DFT results

| compound | symmetry | case | theory | result |
|---|---|---|---|---|
| monoclinic GeSiTi | P2/c, no. 13 | - | DFT-PBEsol | density of electronic states g(E) within roughly 0.4 eV on either side of the Fermi level 0.370 states/eV per atom |
| rhombohedral AgCu₂S₈Ti₃ | R3̄m, no. 166 | - | DFT-r2SCAN | density of electronic states g(E) within roughly 0.4 eV on either side of the Fermi level 0.369 states/eV per atom |
| MoFeGa | Imm2 | spins 120° spiral | optB86b-vdW | density of electronic states g(E) within roughly 0.4 eV on either side of the Fermi level 0.734 states/eV per atom; highest spin moment of any atom 0.021 Bohr magnetons |
| rhombohedral Co₃U | R3̄m, no. 166 | - | r²SCAN-L | density of electronic states g(E) within roughly 0.4 eV on either side of the Fermi level 1.571 states/eV per atom |
| tetragonal Au₃Ni₅ | I4̄m2, no. 119 | spin polarisation off | r²SCAN+rVV10 | density of electronic states g(E) within roughly 0.4 eV on either side of the Fermi level 1.836 states/eV per atom; total energy relative to the FM-initialised calculation 69.61 meV per Ni atom |
| rhombohedral IrMg₃O₆ | R3̄, no. 148 | - | AM05 | density of electronic states g(E) within roughly 0.4 eV on either side of the Fermi level 0.619 states/eV per atom |
| rhombohedral Ba₆Ni₅S₁₅ | R32, no. 155 | - | DFT (LDA) | density of electronic states g(E) within roughly 0.4 eV on either side of the Fermi level 0.616 states/eV per atom |
| orthorhombic Ag₃Ba₂In₉Sr | Fmm2, no. 42 | - | MS-PBEl | density of electronic states g(E) within roughly 0.4 eV on either side of the Fermi level 0.422 states/eV per atom |